DFT results

DFT (r2SCAN) gives NiAgPd2Al2 (P3m1) a calculated electronic band gap of 0.00 eV.

MACE-MPA-0 (machine-learned potential) gives ordered Sn0.5625Si0.4375 (P3m1, trigonal) ((0001) plane strained biaxially by +0.75%) an atomic volume of 28.6 Å^3/atom.

DFT-LDA gives Nb3TiGe2Sn2 (P3m1, trigonal) a calculated electronic band gap of 0.00 eV.

PET-OMat-S (machine-learned potential) predicts that TiNi3 (Pmmn) has a GH of 73.51 GPa, an E_Hill of 195.3 GPa, a ΔE relative to P63/mmc of 43.90 meV atom⁻¹, a Poisson's ratio (Voigt–Reuss–Hill average) of 0.328, a longitudinal acoustic velocity (polycrystalline average) of 6.030 km/s and a polycrystalline transverse sound velocity of 3.048 km/s.

DFT (PBEsol) predicts that NbAg2 (Immm, orthorhombic) has an E_form of 0.25 eV atom⁻¹.

r²SCAN+D3(BJ) predicts that Pt3SeS3Te2 (P3m1, trigonal) (0% unlike-species pairs, P3m1 ordering) has a mean density of states in a window of roughly ±0.4 eV centred on EF of 0.260 states/eV per atom and a configurational energy relative to the ordered P3m1 structure containing 33% unlike pairs of 6.797 meV atom⁻¹.

MACE-MPA-0 (machine-learned potential) gives CsRhSe2 (R-3m) a GH of 23.31 GPa, an E_Hill of 59.71 GPa, a stiffness matrix element C11 of 95.67 GPa, a stiffness matrix element C12 of 31.10 GPa, a stiffness matrix element C13 of 26.40 GPa and a stiffness matrix element C33 of 60.87 GPa.

hybrid DFT (HSE06) predicts that ordered Ta0.875Nb0.125 (Pmmm, orthorhombic) has a mean density of states in a window of roughly ±0.2 eV centred on EF of 1.017 states/eV per atom.

EAM (force field) gives TiAg5 (P4/mmm, tetragonal) a lowest zone-center optical phonon frequency (negative if imaginary) of 55.07 cm⁻¹.

DFT-LDA predicts that Cr6Al2GaB6 (C2/m, monoclinic) has a mean density of states in a window of roughly ±0.4 eV centred on EF of 0.603 states/eV per atom.

DFT (r2SCAN) predicts that Pd5AgSe (P4/mmm, tetragonal) has an atomic volume of 16.2 Å^3/atom.

DFT (r2SCAN) gives MgIn2SnN4 (I-42m, tetragonal) a harmonic mean of the directional hole effective masses of 0.233 m_0, a GH of 59.79 GPa, an E_Hill of 156.5 GPa, a stiffness matrix element C11 of 178.2 GPa and a stiffness matrix element C12 of 113.5 GPa.

DFT (r2SCAN) gives HgZn3S2Se2 (Pmm2, orthorhombic) an effective mass of electrons of 0.12 m_0.

hybrid DFT (HSE06) predicts that ordered In0.5Al0.5Te (R3m, rhombohedral) has a mean density of states in a window of roughly ±0.2 eV centred on EF of 0.147 states/eV per atom.

TM predicts that MgP2 (Cmce, orthorhombic) has an atomic volume of 18.3 Å^3/atom.

r²SCAN+D3(BJ) gives C10H14O4Pt (P-1, triclinic) (pressurized to 4 GPa) (remark: without LO-TO splitting) a top zone-centre optical mode of 3238 cm⁻¹.